DFT results

According to HSE12, a neutral vacancy on the Mo sublattice (V_Mo) (site 1 of 2) in TaNbMo₂S₈ (Pmm2, no. 25) (24-atom supercell) has a mean density of states in a window of roughly ±0.4 eV centred on EF of 0.475 states/eV per atom.
According to PBEsol, a Li atom occupying an Ag lattice site (Li_Ag) in PtAgCu₂ (P4/mmm, no. 123) (1/8 substitution) has a mean density of states in a window of roughly ±0.4 eV centred on EF of 0.430 states/eV per atom.
According to HSE06, the (11-20) surface of CoNi3 (R-3m) (4.9 Å film) (remark: doubtful) has an E_vac − EF of 4.13 eV.
According to PBEsol, a neutral vacancy on the As sublattice (V_As) in In₃AlP₃As (Pmm2, no. 25) (32-atom supercell, referenced to the pure elements) has a formation enthalpy of 2.24 eV.
At the PBEsol level, ScCuOS (P4/nmm, no. 129) shows a Debye temperature (elastic) of 377.7 K.
According to r²SCAN, Ga₃Al₄N₇ (R3̄m, no. 166) has a unit-cell parameter a of 2.911 Å and a c-axis lattice parameter of 49.95 Å.
According to r²SCAN, a Pb atom occupying a Si lattice site (Pb_Si) (next to 3 Ge and 1 Sn) in Sn₅Ge₄Si₃ (P3m1, no. 156) (1/9 substitution) has a unit-cell parameter a of 4.242 Å, a c-axis lattice parameter of 21.17 Å, an average bond length at the dopant site (4 nearest neighbors) of 2.802 Å and a relative variation of the volume per atom of 1.878 %.
According to r2SCAN+rVV10, the (100) facet of MnAu₂Ag₆ (C2/m, no. 12) (d_slab = 11.7 Å) has a computed bandgap energy of 0.00 eV.
According to LDA, a neutral Sr-on-Li antisite in Li2SrSnSe4 (I-42m) (32-atom cell, from the pure elements) (remark: doubtful: it includes the strain energy of another functional's geometry) has a formation enthalpy of -0.63 eV.
According to PET-MAD-S 1.6+D3(BJ) (machine-learned potential), SrCa₅S₆ (C2/m, no. 12) has a lowest zone-center optical phonon frequency (negative if imaginary) of 121.4 cm^-1.
At the LDA level, TiFeIrGa (F4̄3m, no. 216) (remark: doubtful: it includes the strain energy of another functional's geometry) shows a formation energy per atom of -0.68 eV atom⁻¹.
At the PET-MAD-S 1.6+D3(BJ) (machine-learned potential) level, CsHg₂TlSe₄ (I222, no. 23) shows a cell volume per atom of 34.2 Å³ per atom.